DFT results

With r²SCAN, we obtain for CaMn7O12 (Im-3) a net moment of 1.35 μB/atom. Calculations on BaPd5 (#62) with r²SCAN yield a shear modulus of 28 GPa and a Young's modulus of 77 GPa.